Task: estimate the revPBE result for CsCl-type CoSi in Pm-3m.
Answer: DOS near E_F (about ±0.2 eV) 0.837 states/eV per atom, avg. Fermi velocity v_F 2.595 10⁵ m/s, electron spin polarization in an energy window around E_F -56.99 %, maximum site-projected spin moment 0.632 Bohr magnetons and relative energy vs. the P213 polymorph 208.8 meV atom⁻¹

Task: estimate the MACE-MPA-0 (machine-learned potential) result for NiAs-type MoN (uniaxial ε_[1-100] = +3%, ε_⊥ = 0).
Answer: energy relative to the unstrained structure 16.65 meV atom⁻¹ and longitudinal stress in uniaxial tension (+) or compression (−) 16.92 GPa